compound  symmetry  functional  heat of formation [eV atom⁻¹]
Sc$_{2}$HgC  R$\bar{3}$m  DFT (PBEsol)  -0.56
Sc$_{2}$ZrP$_{2}$H$_{2}$  R$\bar{3}$m  DFT (r2SCAN)  -1.24
Ti$_{3}$ZnN  Pm$\bar{3}$m  DFT (PBEsol)  -0.98
Ba$_{4}$Pb$_{3}$O$_{10}$  Cmce  DFT (r2SCAN)  -2.04
CsAsI$_{4}$  Cmcm  DFT (PBE)  -0.65
NiGaSi$_{2}$  P3m1  r²SCAN+rVV10  -0.25
RhIr  R-3m  DFT (r2SCAN)  -0.03
Li$_{3}$Sr$_{2}$I$_{7}$  C2/m  r²SCAN+rVV10  -1.66
CsCuCd2Se3  Ama2  r²SCAN+rVV10  -0.76
AcB$_{2}$C$_{2}$  I4/mcm  DFT (r2SCAN)  -0.43
Sr$_{2}$Pr$_{5}$Pt$_{7}$  Pnma  r²SCAN+rVV10  -1.07
ZrCu4Ag  F-43m  DFT (r2SCAN)  -0.16
CaGe$_{3}$  Cmcm  DFT-LDA  -0.32
Na$_{2}$SrPb  P6$_{3}$/mmc  r²SCAN+rVV10  -0.33
ordered SnTe$_{0.5}$Se$_{1.5}$  C2/m  r²SCAN+rVV10  -0.36
RbTaB$_{2}$O$_{6}$  Cm  DFT (r2SCAN)  -2.78